Ca2Cr2O5 (space group Pbam, No. 55), ε_biax = +2% in the (001) plane, all other strains zero by DFT-PBEsol (remark: not the ground state) => total magnetic moment per atom 0.7 μ_B/atom